With Hartree-Fock, we obtain for cubic perovskite TlNiF3 (Pm-3m) (-1% biaxial strain in the (110) plane) a magnetic moment of 0.0 μ_B/atom. Measurements on unstrained TlNiF3 (6H, P63/mmc) find a saturation moment per atom of 0.084 μB (77 K).